Calculated properties

| Crystal | Space group | Case | observed | Functional | Remark | E_vac − E_CBM [eV] |
|---|---|---|---|---|---|---|
| Al5As4Sb(11-20) surface | #160 | 8.2 Å slab | - | DFT (PBEsol) | - | 4.3 |
| TlGaSeTe | #156 | nanosheet, 2L | - | r2SCAN+rVV10 | doubtful | 5.0 |
| MnZnSe2(11-20) surface | #156 | 4.0 Å slab | - | DFT (LDA) | - | 4.3 |
| β-gallium(II) selenide | #194 | nanosheet, 2L | GaSe (phase not stated): electron affinity 3.35 eV | PBE+D3 | - | 4.0 |
| zinc orthostannate(010) surface | #55 | 14.6 Å slab | Zn2SnO4 (Fd-3m): electron affinity 4.1 eV | MS2 | - | 4.7 |
| 3C-silicon carbide(110) surface | - | hydrogen-terminated film, 10.8 Å thick | - | DFT (r2SCAN) | - | 3.1 |
| 4H-SnSe2 | P63mc | sheet, 2 layers | SnSe2 (P-3m1): electron affinity 5.18 eV (n-type) | HSE06@PBE | - | 5.1 |
| zinc-blende GaN | F-43m | (110) surface, 15.9 Å film | GaN (wurtzite, P63mc): electron affinity 4.1 eV (298 K) | optB86b-vdW | - | 4.4 |
| Y2Si3N4O3 | P-421m | (100) surface, 3.8 Å film | - | DFT (r2SCAN) | - | 2.1 |
| vanadyl arsenate | #31 | nanosheet, 2L | - | PBE+D3(BJ) | - | 7.1 |
| O1-NiO2 | P-3m1 | sheet, 2 layers | - | PBE+D3(BJ) | - | 7.0 |
| In3GaAs2Sb2(010) surface | #8 | 8.8 Å slab | - | hybrid DFT (HSE06) | - | 3.7 |
| WTeO6(10-10) surface | #148 | 5.9 Å slab | - | HSEsol | - | 6.4 |
| zinc-blende SiGe(110) surface | #216 | hydrogen-terminated film, 3.9 Å thick | - | DFT (PBEsol) | - | 2.9 |
| bismuth telluride iodide | - | nanosheet, biaxially strained in-plane by +0.75% | - | RPBE | doubtful | 4.0 |
| YSc2N3(001) surface | #63 | 9.3 Å slab | - | r2SCAN+D3(BJ)-ATM | - | 2.8 |
| Cs2KRbS6(010) surface | #8 | 7.6 Å slab | - | HSE06@PBE | - | 2.3 |
| ScInGaN3(11-20) surface | #156 | 9.5 Å slab | - | RPBE | - | 3.9 |
| NaLi5P2(11-20) surface | #156 | 10.8 Å slab | - | DFT (LDA) | - | 2.5 |
| silicon nitride | - | (0001) thin film, ~7 Å thick, outermost N replaced by As | - | PBE+D3(BJ) | - | 4.1 |
| wolframite-type scandium tantalate(001) surface | - | 5.1 Å slab | - | DFT (LDA) | - | 4.3 |
| InGaSe2 | #160 | nanosheet, 2L | - | r2SCAN+D3(BJ) | doubtful | 4.2 |
| cubic germanium monotelluride(100) surface | #225 | 12.0 Å slab | GeTe (R3m): electron affinity 4.2 eV (2e+20 carriers per cm³, from Al-Al2O3-GeTe junction, tunnelling) | DFT (PBE) | doubtful: the cells may differ in a second way, such as a distortion that only some of them made, so their differences needn't come from the stated change | 3.6 |
| 3R-molybdenum disulphide | #160 | nanosheet, 2L | MoS2 (P63/mmc): electron affinity 4 eV | HSE06@PBE | doubtful | 3.8 |